First-principles data

According to PET-OMat-S (machine-learned potential), VCoSi2 in Pmmm, orthorhombic has a volume of 11.8 Å³ per atom.